Simulation summary

- Ag2YP2 in No. 139: DFT-PBEsol cell volume per atom 18 Å³/atom
- In8Se5S3 in No. 8: r2SCAN+D3(BJ) cell volume per atom 29 Å³/atom
- MoCrB4 in P6/mmm, +1.5% uniaxial strain along [1-100]: SevenNet-l3i5 (machine-learned potential) cell volume per atom 8 Å³/atom
- Ga2InAlO6 in No. 8: DFT-PBEsol cell volume per atom 11 Å³/atom
- Rb2Mg2SbBi in No. 99, ε_[001] = -2%, uniaxial: DFT-PBE cell volume per atom 35 Å³/atom
- LiCuInS3 in Imm2, at 4.5 GPa: DFT-PBE cell volume per atom 18 Å³/atom
- Co3Re4B4 in No. 127: DFT-PBE cell volume per atom 10 Å³/atom
- InAl2Sb2As in Imm2: DFT-PBEsol cell volume per atom 29 Å³/atom